Si(001) channel with La-doped HfO₂/SiO₂ as gate dielectric, O atom (bonded to 2 Si at 1.63 to 1.64 Å with an angle of 142°; 3.8 Å from the defect's centre; 2.0 Å into the amorphous SiO2 from the SiO2/HfO2 interface nearest the channel's lower face) at a Si dangling bond (backed by two Si and one O) with added OH (charge 0; 0.7 Å into the amorphous SiO2 from the Si/SiO2 interface at the channel's lower face) in a stack; HSE06 (remark: one small model of the interface); oxygen partial atomic charge (IAO scheme, ground state): -0.92 e
amorphous HfO2 on amorphous InGa3Zn2O8, O atom (bonded to 1 H at 0.96 Å, 1 Ga at 1.86 Å and 1 Zn at 2.02 Å; bonded to the added H; 0.4 Å into the amorphous InGa3Zn2O8 from the interface) at Si on Ga's site with added H (charge +2; 1.8 Å into the amorphous InGa3Zn2O8 from the interface) in a stack; HSE06 (remark: one small model of the interface; includes a wider rearrangement of the stack); oxygen partial atomic charge (IAO scheme, ground state): -0.85 e
amorphous HfO₂ on an amorphous InGaZnO₄ substrate, O atom (bonded to 1 Sn at 2.07 Å and 3 In at 2.11 to 2.35 Å; bonded to the added Sn; 3.3 Å into the amorphous InGaZnO4 from the interface) at Sn on Ga's site (charge +1; 3.3 Å into the amorphous InGaZnO4 from the interface) in a stack; HSE06 (remark: one small model of the interface; includes a wider rearrangement of the stack); oxygen partial atomic charge (IAO scheme, ground state): -0.83 e
HfO₂ with an interfacial layer of SiO₂ on Si₀.₇₅Ge₀.₂₅(001) strained to match silicon, O atom (bonded to 1 Si at 1.62 Å and 1 Sb at 2.02 Å with an angle of 151°; bonded to the added Sb; at the Si0.75Ge0.25/SiO2 interface at the channel's upper face) at a Si dangling bond (backed by one Ge, one O and one Si) with Sb in place of the Si (charge 0; 0.3 Å into the Si0.75Ge0.25 from the Si0.75Ge0.25/SiO2 interface at the channel's upper face) in a stack; HSE06 (remark: one small model of the interface; the alloy is an ordered stand-in); oxygen partial atomic charge (IAO scheme, ground state): -0.92 e